{"compound": "copper (Cu)", "space_group": "I4/mmm", "method": "r2SCAN", "density [g/cm³]": 9.158, "mean distance to the nearest neighbour [Å]": 2.467, "lattice constant a [Å]": 2.911, "lattice constant c [Å]": 2.720, "shortest distance from Cu to another atom [Å]": 2.467, "experiment": "Cu (cubic, Fm-3m): density 8.92 g/cm³ (293 K)"}
{"compound": "YHfCu2Si4", "space_group": "P4mm", "method": "optB88-vdW", "volume [Å³/atom]": 16.9}
{"compound": "ZrTiNbN3", "space_group": "P3m1", "method": "MACE-MPA-0 (machine-learned potential)", "volume [Å³/atom]": 10.9}
{"compound": "SnGe2SiO8", "space_group": "P2/m", "method": "MACE-MPA-0 (machine-learned potential)", "remark": "without LO-TO splitting", "top optical phonon [cm-1]": 807}